First-principles data

formula; symmetry; system; functional; remark; result
InGaZnO4; P2/m; N–F complex (NO–FO), ordered Ga and Zn rows, Q = 0, sites and coordination: O (2 × Ga at 1.88–2.15 Å + 2 × Zn at 1.97 Å) and O (2 × Ga at 1.89–1.90 Å + 2 × Zn at 1.99–2.34 Å); DFT (r2SCAN); -; "Bader partial charge q on one zinc atom lying 2.8 Å from the defect center 1.35 e; Bader partial charge q on one gallium atom lying 2.9 Å from the defect center 1.83 e; Bader partial charge q on one oxygen atom lying 3.0 Å from the defect center -1.31 e; Bader partial charge q on one zinc atom lying 3.0 Å from the defect center 1.26 e; Bader partial charge q on one oxygen atom lying 3.2 Å from the defect center -1.27 e; Bader partial charge q on one oxygen atom lying 3.8 Å from the defect center -1.30 e"
clean Ru(0001); -; "reaction Ru(chd)(CO)3 → C9H7O3Ru* + H* (by C-H scission; Ru(chd)(CO)3 = tricarbonyl(1,3-cyclohexadiene)ruthenium) at a full inhibitor layer of acetic acid (bound by AcOH → C2H3O2* + ½ H2; 7.6 per nm²), A = 1.57 nm², P = 10 Pa"; transition-state theory on r2SCAN+rVV10; "not checked against measurements; a surface atom is drawn up, over an unknown barrier; from a constrained structure, not a true saddle; the final products' energy is unknown; the inhibitors move aside, over an unknown barrier; with estimated vibrations"; "log10 of net reaction events per site per second at 150 °C, disregarding competing reactions -67.8; log10 of net reaction events per site per second at 250 °C, disregarding competing reactions -55.6; log10 of net reaction events per site per second at 350 °C, disregarding competing reactions -47.3"
hydroxylated α-cristobalite SiO2(101) with 4.9 single silanols per nm²; -; "etch step (*NH)3SiF + H(g) → (*NH)2SiF• + *NH2 (H• breaking the Si-N back bond, from the N side; NH in place of three of the site's O neighbours), periodic surface cell, 1.63 nm² in area"; r2SCAN+rVV10; "this method missed its lab check on barriers; semilocal DFT tends to lower or remove radicals' barriers; the saddle covers only part of the step"; "activation energy Ea, referenced to the adsorbed state 0.88 eV; transition state energy with respect to the separated reactants 0.81 eV; reverse barrier height referenced to an intermediate 0.69 eV; effective barrier, defined as the largest rise from any state to a later state 0.88 eV"
monoclinic HfO2; P21/c; Re on Hf's site, net spin 2 μB at charge -1 and 3 μB at charge -2; DD-r2SCAN; "a lower electronic state was found; one charge is never the lowest (negative U); the spin is unsure; one vibration describes it poorly; from an extrapolated curve; such values missed their lab check"; HR factor, q = -2, starting at the q = -1 geometry 180